## lanthanum tantalate (P2/c, No. 13)
HSE06 hybrid DFT results
E_f: -3.41 eV per atom

## copper(II) tantalate (Imm2, No. 44), (100) slab, 8.5-Å-thick slab
r²SCAN+D3(BJ)-ATM results
net magnetic moment μ: 0.11 μB per atom